Simulation summary

TASK on r2SCAN geometries gives 4H-SiC (P63mc) with N on 1.56% of the C sites (7.6×10²⁰ cm⁻³) (periodic array of neutral dopants, site beside 4 Si (quasi-cubic), at the undoped r2SCAN lattice, site symmetry 3m, no spin-orbit coupling) (remark: not checked against measurements; another form is close in energy, and other methods may prefer it) an EF − EC (undoped host with the same number of electrons in jellium) of 0.337 eV.
DFT (PBEsol) gives the close-packed step with a square microfacet (A-step) on the N termination of the (111) surface of TiN (No. 225) (single-height unreconstructed steps separated by 6.9 Å terraces on (112), edge termination ranked second in stability by PBEsol at the centre of the chemical potential window, lowest coordination number 3 on Ti, 1.3 N atoms missing per period with respect to bulk and terraces) (remark: the same calculation in r2SCAN+rVV10 missed its lab check; the unreconstructed terrace may be unstable against steps) an E_step per period (μ halfway between the pure-element limits) of -618 meV, a formation energy per unit length of step edge (chemical potentials centered between the pure-element bounds) of -207.4 meV/Å, a step formation energy per period in the Ti-rich limit (μ_Ti of pure Ti) of -3209 meV and a step formation energy per period in the N-rich limit (μ_N of pure N) of 1974 meV.
r2SCAN+SOC predicts that HfBe₂ (No. 191) (r2SCAN lattice parameters and atomic positions) (remark: the lattice has imaginary phonons at 295 K in one or more functionals) has a ballistic conductance per unit area across the (0001) plane of 0.933 ×10¹⁵ S/m², a ballistic conductance per unit area across the (101̄0) plane of 0.723 ×10¹⁵ S/m², a ballistic conductance per unit area across the (112̄0) plane of 0.734 ×10¹⁵ S/m² and a ballistic conductance per unit area across the (101̄1) plane of 0.884 ×10¹⁵ S/m².
r2SCAN meta-GGA predicts that the B-Cl pair (interstitial B and Cl on Cu's site) in Cu (Fm-3m) (108-site supercell, 3.39 Å apart, sharing no host neighbours, B beside 6 Cu) has an offset Δr(Cl) from the lattice site of 0.33 Å.
r2SCAN meta-GGA predicts that the antipolar Pbca phase of Hf₀.₅Zr₀.₅O₂ with 6.25% Te substitution on the cation sublattice (zero external stress, random alloy modelled by one Hf₁₅Zr₁₅Te₂O₆₄ SQS) (remark: not checked against measurements) has an energy relative to the polar orthorhombic Pca2_1 phase of -1.5 meV per formula unit.
DFT (PBEsol) predicts that NiBe (Pm-3m) (r2SCAN structure) (remark: the lattice has imaginary phonons at 295 K in one or more functionals) has a Fermi velocity averaged over the Fermi surface of 6.22 ×10⁵ m/s.
HSE06 ΔSCF on r2SCAN+rVV10 geometries gives a C atom (in C3H9Si; bonded to 3 H and Si; one of 3 alike) of reacted SiMe3Cl (split into C3H9Si (on O) and Cl (on Hf)) on hydroxylated monoclinic HfO2(001), with 7.6 bridging OH per nm² (coverage 0.95 per nm²) (remark: not checked against measurements; other products may be lower) a C 1s binding energy shift relative to C bonded to 3 H and one Si in gas-phase SiMe3Cl of -1.27 eV.
binary-encounter-Bethe (BEB) theory on Hartree-Fock orbitals with an ωB97M-V threshold gives gaseous TeCl(NCO) (name: chloro(isocyanato)tellurium) (remark: not checked against measurements) a Maxwellian electron-impact ionization rate coefficient at Te = 2 eV of 4.1e-16 m³/s, a Maxwellian electron-impact ionization rate coefficient at Te = 3 eV of 2.8e-15 m³/s, a Maxwellian electron-impact ionization rate coefficient at Te = 5 eV of 1.6e-14 m³/s and a Maxwellian electron-impact ionization rate coefficient at Te = 10 eV of 8e-14 m³/s.